Simulation summary

Tl5AsBr8 in F-43m | r²SCAN+rVV10 shifted to the HSE06 gap | long-wavelength limit of the optical refractive index n_∞: 2.12 | high-frequency relative permittivity: 4.52 | refractive index at a wavelength of 589 nm: 2.33 | absorption threshold for vertical transitions at α = 1 μm⁻¹: 2.69 eV | calculated absorption onset relative to the band gap: 0.13 eV | absorption threshold for vertical transitions at α = 10 μm⁻¹: 2.83 eV
LiTl3Mo2O8 in P63mc | r²SCAN shifted to the HSE06 gap | long-wavelength limit of the optical refractive index n_∞: 2.09 | high-frequency relative permittivity: 4.35 | refractive index at a wavelength of 589 nm: 2.15 | birefringence Δn at long wavelengths: 0.006 | birefringence Δn at 589 nm: 0.004 | Abbe coefficient: 23
C15H10BrClO in P-1 | r²SCAN+rVV10 shifted to the HSE06 gap | long-wavelength limit of the optical refractive index n_∞: 1.93 | high-frequency relative permittivity: 3.73 | refractive index at a wavelength of 589 nm: 2.06 | birefringence Δn at long wavelengths: 0.655 | birefringence Δn at 589 nm: 0.868 | absorption threshold for vertical transitions at α = 1 μm⁻¹: 3.04 eV
NaPbInF6 in P42nm | r²SCAN shifted to the HSE06 gap | long-wavelength limit of the optical refractive index n_∞: 1.55 | high-frequency relative permittivity: 2.41 | refractive index at a wavelength of 589 nm: 1.57 | birefringence Δn at long wavelengths: 0.031 | birefringence Δn at 589 nm: 0.032 | Abbe coefficient: 41
C11H10N2O2 in Cc | r²SCAN+rVV10 shifted to the HSE06 gap | long-wavelength limit of the optical refractive index n_∞: 1.74 | high-frequency relative permittivity: 3.04 | refractive index at a wavelength of 589 nm: 1.78 | birefringence Δn at long wavelengths: 0.132 | birefringence Δn at 589 nm: 0.146 | Abbe coefficient: 25
AgBi(SeO4)2 in I-4 | r²SCAN shifted to the HSE06 gap + spin-orbit coupling | long-wavelength limit of the optical refractive index n_∞: 2.12 | high-frequency relative permittivity: 4.48 | refractive index at a wavelength of 589 nm: 2.20 | birefringence Δn at long wavelengths: 0.016 | birefringence Δn at 589 nm: 0.012 | Abbe coefficient: 16
LiCuNp2O2Te2 in P-4m2 | r²SCAN shifted to the HSE06 gap | long-wavelength limit of the optical refractive index n_∞: 2.73 | high-frequency relative permittivity: 7.43 | refractive index at a wavelength of 589 nm: 3.01 | birefringence Δn at long wavelengths: 0.051 | birefringence Δn at 589 nm: 0.116 | absorption threshold for vertical transitions at α = 1 μm⁻¹: 2.49 eV
CH3N4NaO2 in P21/c | r²SCAN+rVV10 shifted to the HSE06 gap | long-wavelength limit of the optical refractive index n_∞: 1.63 | high-frequency relative permittivity: 2.67 | refractive index at a wavelength of 589 nm: 1.66 | birefringence Δn at long wavelengths: 0.288 | birefringence Δn at 589 nm: 0.309 | Abbe coefficient: 40
LiTl2NbS4 in Fddd | r²SCAN+rVV10 shifted to the HSE06 gap | long-wavelength limit of the optical refractive index n_∞: 2.49 | high-frequency relative permittivity: 6.19 | refractive index at a wavelength of 589 nm: 2.68 | birefringence Δn at long wavelengths: 0.103 | birefringence Δn at 589 nm: 0.135 | Abbe coefficient: 9.4
KPdCr2O8 in P-3 | r²SCAN shifted to the HSE06 gap | long-wavelength limit of the optical refractive index n_∞: 2.40 | high-frequency relative permittivity: 5.76 | refractive index at a wavelength of 589 nm: 2.31 | birefringence Δn at long wavelengths: 0.229 | birefringence Δn at 589 nm: 0.486 | absorption threshold for vertical transitions at α = 1 μm⁻¹: 1.77 eV
K2MgCdAs2 in P-4m2 | r²SCAN+rVV10 shifted to the HSE06 gap | long-wavelength limit of the optical refractive index n_∞: 2.73 | high-frequency relative permittivity: 7.47 | refractive index at a wavelength of 589 nm: 3.11 | birefringence Δn at long wavelengths: 0.113 | birefringence Δn at 589 nm: 0.029 | absorption threshold for vertical transitions at α = 1 μm⁻¹: 1.38 eV
Cs2PdPt3O6 in R-3m | r²SCAN shifted to the HSE06 gap + spin-orbit coupling | long-wavelength limit of the optical refractive index n_∞: 2.60 | high-frequency relative permittivity: 6.75 | refractive index at a wavelength of 589 nm: 2.27 | birefringence Δn at long wavelengths: 0.746 | birefringence Δn at 589 nm: 0.263 | absorption threshold for vertical transitions at α = 1 μm⁻¹: 1.36 eV
Rb3Ce3ZrSe8 in R-3m | r²SCAN+rVV10 shifted to the HSE06 gap | long-wavelength limit of the optical refractive index n_∞: 2.13 | high-frequency relative permittivity: 4.53 | refractive index at a wavelength of 589 nm: 2.22 | birefringence Δn at long wavelengths: 0.153 | birefringence Δn at 589 nm: 0.195 | absorption threshold for vertical transitions at α = 1 μm⁻¹: 2.72 eV
C10H10ClNO4 in P21/m | r²SCAN+rVV10 shifted to the HSE06 gap | long-wavelength limit of the optical refractive index n_∞: 1.75 | high-frequency relative permittivity: 3.08 | refractive index at a wavelength of 589 nm: 1.80 | birefringence Δn at long wavelengths: 0.398 | birefringence Δn at 589 nm: 0.447 | Abbe coefficient: 25
CsTlPbBr6 in P312 | r²SCAN+rVV10 shifted to the HSE06 gap | long-wavelength limit of the optical refractive index n_∞: 1.93 | high-frequency relative permittivity: 3.71 | refractive index at a wavelength of 589 nm: 2.03 | birefringence Δn at long wavelengths: 0.027 | birefringence Δn at 589 nm: 0.044 | absorption threshold for vertical transitions at α = 1 μm⁻¹: 2.49 eV
Ba2CuTeO6 in C2/m | r²SCAN shifted to the HSE06 gap | long-wavelength limit of the optical refractive index n_∞: 1.95 | high-frequency relative permittivity: 3.81 | refractive index at a wavelength of 589 nm: 2.00 | birefringence Δn at long wavelengths: 0.062 | birefringence Δn at 589 nm: 0.074 | Abbe coefficient: 24